Simulation summary

According to r²SCAN, orthorhombic Ga1 Ni1 Pd1 (space group Pnma) has a Ni 3d contribution to N(E$_F$) in states per eV per Ni atom of 0.73, a Pd 4d contribution to N(E$_F$) in states per eV per Pd atom of 0.28, a Ga 4s contribution to N(E$_F$) in states per eV per Ga atom of 0.064 and a Ga 4p contribution to N(E$_F$) in states per eV per Ga atom of 0.33.
According to r2SCAN shifted to the HSE06 gap + spin-orbit coupling, Rb3BiSe3 (space group P213) has a static refractive index n(0) of 2.18, a high-frequency dielectric constant ε$_∞$ of 4.73, an index of refraction n for 589 nm light of 2.42, a threshold energy for direct absorption of 1 per micrometer of 2.58 eV, a calculated blueshift of the absorption onset from the bandgap of 0.02 eV and a threshold energy for direct absorption of 10 per micrometer of 2.66 eV.
At the r²SCAN level, tetragonal Ac1 H1 Mg1 Sn1 (space group P4/nmm) shows a ΔE$_f$ of -0.71 eV per atom.
At the r²SCAN level, orthorhombic P14 Sr1 Zn1 (space group Pnma) shows an electron density-of-states effective mass of 3.6 m_0, an effective DOS N$_c$ (T = 300 K) of 1.7e+20 per cm³, an E$_{CB2}$ − E$_{CB1}$ of 0.00 eV, a valence-band hole effective mass of 2.1 m_0, a density of states effective mass of holes of 1.8 m_0 and a valence band effective density of states N$_v$ at room temperature of 5.9e+19 per cm³.